First-principles data

When a ferroelectric o-phase (Pca21) ZrO2 (001) layer between two grounded Mo (110) contacts (8 cation planes thick, bcc Mo strained to fit the film, abrupt single-domain model, polarization counted from cubic fluorite, with 1/2 O added for each outermost cation at its top interface, polarized away from the top interface) is calculated with TASK on r²SCAN+rVV10 geometries (remark: not checked against measurements), the Φn(top interface) − Φn(stoichiometric top interface) is -0.15 eV.
When a single Mo adatom on bare C54-TiSi2(001) is calculated with r²SCAN+rVV10 (remark: this method missed its lab check on barriers; the search for paths was incomplete; a lower route may have been missed; the adatom is metastable, as it's lower once it enters or rearranges the surface; it may sink or react before it hops; probably depends on the cell's size; the program warned about an electronic state; the thin slab distorts; the surface is metastable, as it has a lower form), the minimum activation energy for surface diffusion by hopping is 0.421 eV.
We ran r²SCAN molecular dynamics on one impact of a neutral 50 eV Ar atom on fluorinated monoclinic HfO2(-111) with 18.3 × 10¹⁴ F atoms/cm² (incident along the normal, aimed at a point 0.1 Å from the middle of the widest gap between the top atoms, on a line that passes 1.73 Å from F 1.0 Å above the top and 1.85 Å from F 0.3 Å above the top, slab at 0 K) (remark: not checked against measurements; one trajectory, not a mean) and found that its number of unrestored bonds in the slab between the remaining atoms, after relaxing is 12 and its number of new slab bonds among the atoms that stay, after relaxing is 7.
We ran HSE06 on r²SCAN+rVV10 geometries on ZrO2 in the antipolar Pbca phase with La substituting on 6.25% of cation sites and O-site vacancies on 1.56% (compensating) plus 3.12% (uncompensated) of O sites (unstressed, disorder represented by a single Zr30La2O61 quasirandom cell) (remark: not checked against measurements) and found that its top of the occupied states relative to that of the polar Pca2_1 phase, anion-aligned is -0.03 eV and its CBM relative to the polar Pca21 phase's CBM, anion-aligned is 0.11 eV.